crystal	functional	remark	E_m of the substitutional Pd–Ru vacancy pair along [1-100] [eV]	E_m of the substitutional Pd–Ru vacancy pair along [11-2-3] [eV]
Pd grain-boundary diffusion in the (11-22)[1-100] symmetric tilt GB of HCP Ru	r2SCAN meta-GGA	this method missed its lab check	2.16	1.39